First-principles data

- triclinic La₄ReSi₅O₁₈ in P1, triclinic: r2SCAN volume per atom 14.9 Å3/atom
- tetragonal CaLa₄N₄ in I4/m, tetragonal: PBEsol volume per atom 19.7 Å3/atom